Simulation summary

the gas-phase ion-pair formation e⁻ + GeMeI2 → GeMeI⁺ + I⁻ + e⁻ | CCSD(T)//ωB97X-D3(BJ) (remark: not checked against measurements) | thermochemical threshold at 0 K 6.93 eV
electron-impact dissociative attachment of Si(CF$_{3}$)Cl gas forming Si(CF$_{3}$) and Cl⁻ | CCSD(T)//ωB97X-D3(BJ) (remark: not checked against measurements) | thermochemical threshold at 0 K 0.92 eV
gas-phase ion-pair formation e⁻ + BH(NMe2)2 → BH(NMe2)⁺ + NMe2⁻ + e⁻ | ωB97M-V//ωB97X-D3(BJ) (remark: not checked against measurements) | thermochemical threshold at 0 K 10.64 eV
dissociative electron capture by gaseous IrF$_{2}$Cl to give IrFCl⁻ and atomic fluorine | CCSD(T)//ωB97X-D3(BJ) (remark: not checked against measurements) | thermochemical threshold at 0 K 0.39 eV
reaction Sb(OH)$_{3}$(g) + e⁻ → Sb(OH)$_{2}$(g) + OH⁺(g) + 2e⁻ | ωB97M-V//ωB97X-D3(BJ) (remark: not checked against measurements) | thermochemical threshold at 0 K 16.79 eV
gas-phase dissociative ionization e⁻ + 4-MeOC6H4NH2 → C7H7O⁺ (SMILES COc1cc[c]cc1) + NH2 + 2 e⁻, parent molecule: 4-methoxyaniline | PBE0-D3(BJ)//ωB97X-D3(BJ) (remark: a ground state's spin is unsure) | thermochemical threshold at 0 K 12.40 eV
electron-impact dissociative attachment of ZrClBr gas forming ZrCl and Br⁻ | CCSD(T)//ωB97X-D3(BJ) (remark: not checked against measurements; a ground state's spin is unsure) | thermochemical threshold at 0 K 1.52 eV
electron-impact fragmentation of InF(OH)$_{2}$ gas into the positive ion InF(OH)⁺ and the negative ion OH⁻ | CCSD(T)//ωB97X-D3(BJ) (remark: not checked against measurements) | thermochemical threshold at 0 K 10.11 eV